Simulation summary

the reaction CH2* → CH* + H* on Ru(10-15) / harmonic transition-state theory on r²SCAN+rVV10//rev-vdW-DF2 (remark: the same calculation in rev-vdW-DF2 missed its lab check on barriers) / log₁₀ of the forward rate constant kf (s⁻¹) at 200 °C: 10.1 / log₁₀ of the forward rate constant kf (s⁻¹) at 300 °C: 10.7 / log₁₀ of the forward rate constant kf (s⁻¹) at 400 °C: 11.0 / log10 of the reverse rate coefficient in s⁻¹ per surface site at 300 °C, for unit coverages of the reacting species: 4.3
H-transfer step from adsorbed CNH2 to the Mo(321) surface, CNH2* → CNH* + H* / harmonic transition-state theory on rev-vdW-DF2 (remark: this method missed its lab check on barriers) / log₁₀ of the forward rate constant kf (s⁻¹) at 200 °C: 5.4 / log₁₀ of the forward rate constant kf (s⁻¹) at 300 °C: 6.9 / log₁₀ of the forward rate constant kf (s⁻¹) at 400 °C: 7.9 / log10 of the reverse rate coefficient in s⁻¹ per surface site at 300 °C, for unit coverages of the reacting species: -1.0